DFT results

r²SCAN+SOC run on trigonal Ru₅RhPt₂(112̄0) surface in P3m1, film thickness 5.4 Å (remark: doubtful: it includes the strain energy of another functional's geometry) finished: surface formation energy = 3.00 J/m2